Calculated properties

crystal; symmetry; case; functional; wavenumber of the lowest-lying optical phonon at the Brillouin zone centre (negative if imaginary) [cm^-1]
MgZn3Se2Te2; P3m1; at 2 GPa; PBEsol+U+D3(BJ)+SOC; 18.75